| Crystal | System | Functional | Remark | Result |
|---|---|---|---|---|
| NO adsorbed on chlorinated m-HfO2(-111) (2.3 nm⁻² terminal Cl, 6.9 nm⁻² bridging Cl) | non-dissociative adsorption, θ = 0.76 nm⁻² | ωB97M-V//r2SCAN+rVV10 | not checked against measurements | binding energy to the surface (negative if bound) -0.18 eV |
| AlH(CH3)2 adsorbed on the CH3-precovered (7.9 nm⁻²), Al/Rh-terminated RhAl(110) surface | surface cell area 1.01 nm² | r2SCAN+rVV10//rev-vdW-DF2 | the same calculation in rev-vdW-DF2 missed its lab check on clean surfaces | ΔE_ads (negative for stable adsorption) -0.61 eV |